Simulation summary

Formula & Space group & System & Method & Remark & Result \\
\hline
orthorhombic Cs$_2$Rb$_6$Te$_3$Se & Fmm2 & - & HSE06 & - & calculated electronic band gap 2.53 eV \\
rhombohedral GaAl$_3$AsSb$_3$ & R3m & -3% uniaxial strain along [1-100] & PBEsol & doubtful: the gap is so narrow that the bands may be crossed or inverted & calculated electronic band gap 0.08 eV \\
tetragonal Sc$_2$PdRh & P4/mmm & - & PET-OMAD-S (machine-learned potential) & - & Voigt–Reuss–Hill shear modulus 39.70 GPa; modulus of elasticity (Hill average) 107.7 GPa; elastic stiffness coefficient c$_{11}$ 161.8 GPa; elastic stiffness coefficient c$_{12}$ 105.2 GPa; elastic stiffness coefficient c$_{13}$ 108.0 GPa; elastic stiffness coefficient c$_{33}$ 159.6 GPa \\
rhombohedral BiFeO$_3$ & R$\bar{3}$c & - & HSE06 & - & calculated electronic band gap 2.12 eV \\
cubic Ba$_2$AuBi & Fm$\bar{3}$m & - & r2SCAN & - & atomic volume 36.4 A^3/atom \\
monoclinic As$_2$OSe$_2$ & C2/m & - & MACE-MPA-0+D3(BJ) (machine-learned potential) & - & atomic volume 21.1 A^3/atom \\
rhombohedral Pt$_2$NiAl$_3$ & R3m & +1% biaxial strain in the (11-20) plane, other dimensions held & SevenNet-l3i5 (machine-learned potential) & - & lowest zone-center optical phonon frequency (negative if imaginary) 13.08 cm-1 \\
orthorhombic Li$_3$Nb$_2$VCo$_3$Al$_3$ & Imm2 & - & PET-OMat-S+D3(BJ) (machine-learned potential) & - & transverse sound velocity v$_t$ of the polycrystalline aggregate 4.122 km s⁻¹; θ$_D$^el 588.3 K \\